compound, symmetry, case, functional, remark, result, experimental value
scheelite-type silver perrhenate, -, -, GGA-PBE, -, B_0 29 GPa, bulk modulus = 31 GPa
AuNaBr2, R-3m, pressurized to 0.5 GPa, r²SCAN, doubtful, directionally averaged hole effective mass (harmonic mean) 1.051 m0, -